[ωB97M-V/SMD//B3LYP-D4] first intermediate in the aqueous cleavage of the In-N bond of [In(OH)3-NH2]⁻ (a cluster model of InN in an alkali) by HF2⁻, 3 further explicit waters, etchant at 1 mol/L, a path on which the metal first binds the new group; at this point: with the bond whole and a new group other than water on the metal (remark: continuum solvation is poor at so high a charge): WBI of the In–N bond to the leaving group = 0.31
[ωB97M-V/SMD//B3LYP-D4] first TS of the aqueous In(NH₂)₂(NH₃)-NHIn(NH₂)₂(NH₃) + HCl reaction (In-N bond breaking, cluster model of InN), 3 further explicit waters, etchant at 1 mol/L, its parts already together, a path on which the metal first binds the new group; at this point: In-Cl forms: WBI of the In–N bond to the leaving group = 0.45, IAO charge on the central In atom = 1.41 e, IAO charge on the leaving N = -1.01 e, Wiberg bond order of the In–Cl bond being formed = 0.21